DFT results

gas-phase reaction SeH → Se + H by PBE0-D3(BJ) -> Se-L bond length in the reactant (L = leaving ligand, bound through H) 1.468 Å, overall Wiberg-Mayer bond order between the leaving ligand and the rest of the complex 0.99, relaxed stretching force constant of the bond being broken 346 N/m, Bader charge of the leaving ligand in the reactant -0.09 e, electronic dissociation energy to frozen fragments 322 kJ/mol